DFT results

Q: What does r2SCAN give for Fe3Pd4 (C2/m)?
A: The site magnetic moment (max.) is 3.29 Bohr magnetons, the net magnetization is 1.26 T, the Fermi-level spin polarization magnitude is 55 % and the energy by which FM order is favored over the best competing order is 20 meV per magnetic atom.

Q: What does PBEsol give for Sc4PdPt2 (I4/mmm) (remark: the magnetic order is undecided)?
A: The site magnetic moment (max.) is 0.33 Bohr magnetons, the net magnetization is 0.11 T, the Fermi-level spin polarization magnitude is 0.00 % and the energy by which FM order is favored over the best competing order is 0.0 meV per magnetic atom.

Q: What does r2SCAN give for V12CoAl3 (Pmmm) (remark: the magnetic order is undecided)?
A: The site magnetic moment (max.) is 0.33 Bohr magnetons, the net magnetization is 0.00 T, the Fermi-level spin polarization magnitude is 0.00 % and the energy by which FM order is favored over the best competing order is 0.0 meV per magnetic atom.

Task: estimate the r2SCAN result for RbFe2Te3 (Cmcm).
Answer: site magnetic moment (max.) 3.23 Bohr magnetons, net magnetization 0.00 T and energy by which FM order is favored over the best competing order -336 meV per magnetic atom

Q: What does r2SCAN give for PuGaSb2 (C222_1)?
A: The site magnetic moment (max.) is 5.01 Bohr magnetons, the net magnetization is 0.00 T, the Fermi-level spin polarization magnitude is 0.00 % and the energy by which FM order is favored over the best competing order is -24 meV per magnetic atom.

Q: What does r2SCAN give for GeNbTe6 (C2/m)?
A: The site magnetic moment (max.) is 0.22 Bohr magnetons, the net magnetization is 0.00 T, the Fermi-level spin polarization magnitude is 0.00 % and the energy by which FM order is favored over the best competing order is -5 meV per magnetic atom.

Q: What does r2SCAN give for La4CoSn (F-43m) (remark: the magnetic order is undecided)?
A: The site magnetic moment (max.) is 0.75 Bohr magnetons, the net magnetization is 0.02 T, the Fermi-level spin polarization magnitude is 2 % and the energy by which FM order is favored over the best competing order is -2 meV per magnetic atom.

Task: estimate the r2SCAN result for Li2Sr3Sn2 (Immm) (remark: the magnetic order is undecided).
Answer: site magnetic moment (max.) 0.02 Bohr magnetons, net magnetization 0.02 T and Fermi-level spin polarization magnitude 24 %

Q: What does r2SCAN give for Mn6GeSi (P-6m2)?
A: The site magnetic moment (max.) is 3.52 Bohr magnetons, the net magnetization is 0.555 T, the Fermi-level spin polarization magnitude is 22 % and the energy by which FM order is favored over the best competing order is -84 meV per magnetic atom.

Q: What does r2SCAN give for La4SnSb2 (I-42d) (remark: the magnetic order is undecided)?
A: The site magnetic moment (max.) is 0.16 Bohr magnetons, the net magnetization is 0.08 T, the Fermi-level spin polarization magnitude is 15 % and the energy by which FM order is favored over the best competing order is 1 meV per magnetic atom.